{"compound": "Bi2Ti6N", "system": "thin film exposing the (0001) face, thickness ≈ 14 Å, indices referred to the ordered cell", "method": "PBEsol", "work function [eV]": 4.0}
{"compound": "orthorhombic Bi3Zn2Ti2La4AsO4", "space_group": "Fmm2", "method": "HSEsol", "density of states within about 0.4 eV of the Fermi level [states/eV per atom]": 0.384}
{"compound": "orthorhombic BaHfS3 (barium hafnium sulfide)", "space_group": "Cmmm", "system": "I at the S position (6-fold site), 1 out of 18", "method": "HSE06", "calculated widest gap near the Fermi level [eV]": 1.827, "calculated gap between filled and empty levels [eV]": 0.000}
{"compound": "monoclinic Sb6S4Te5", "space_group": "Cm", "system": "freestanding sheet, 1 monolayer", "method": "r2SCAN+D3(BJ)", "calculated band gap [eV]": 1.0}
{"compound": "tetragonal ZnMgSi2N4", "space_group": "I-4", "method": "HSE06", "energy of mixing from ZnSiN2 and MgSiN2 in the I-42d structure [meV/atom]": -4.556}
{"compound": "monoclinic Al3In3As2Sb4", "space_group": "Cm", "method": "rev-vdW-DF2", "remark": "doubtful: it includes the strain energy of another functional's geometry", "formation energy [eV/atom]": -0.1}
{"compound": "monoclinic Zn3HgS4", "space_group": "Pm", "system": "Se at the S position (site 3 of 4), 1 out of 16", "method": "r2SCAN", "lattice constant a [Å]": 6.431, "lattice constant b [Å]": 3.888, "lattice constant c [Å]": 6.793, "mean distance from the doped site to its 4 nearest neighbours [Å]": 2.462, "change in volume per atom [%]": 0.921}
{"compound": "monoclinic Ta3Zr2Ge4", "space_group": "P21/c", "system": "(100) face, 13.0-Å-thick slab", "method": "r2SCAN+SOC", "remark": "doubtful: it includes the strain energy of another functional's geometry", "surface energy [J/m2]": 1.7}
{"compound": "monoclinic TiNb3Hf2C6", "space_group": "C2/m", "system": "(100) face, 4.8-Å-thick slab", "method": "r2SCAN+SOC", "density of states within about 0.2 eV of the Fermi level [states/eV per atom]": 0.464}
{"compound": "SrAg4In8", "space_group": "C2/m", "system": "neutral In interstitial, 26-atom cell", "method": "r2SCAN", "density of states within about 0.4 eV of the Fermi level [states/eV per atom]": 0.328}
{"compound": "monoclinic FeV11", "space_group": "C2/m", "system": "neutral vanadium vacancy (site 4 of 5), 24-atom simulation cell, Fe-rich chemical potentials", "method": "PBEsol", "formation energy [eV]": 3.1}
{"compound": "tetragonal Mo2LaRbO8", "space_group": "P4/nnc", "method": "N12-SX", "calculated widest gap near the Fermi level [eV]": 5.723, "calculated gap between filled and empty levels [eV]": 5.723}